Calculated properties

## BaScP2O8 [P-3m1, trigonal], neutral vacant phosphorus site (VP), 36-atom supercell, elemental reference states
MACE-MPA-0 (machine-learned potential) results
E_f: 12.72 eV

## Na2LiIrCl6 [R3, rhombohedral], neutral interstitial sodium (Na_{i}), 40-atom supercell, elemental reference states
DFT-PBEsol results
E_f: -0.61 eV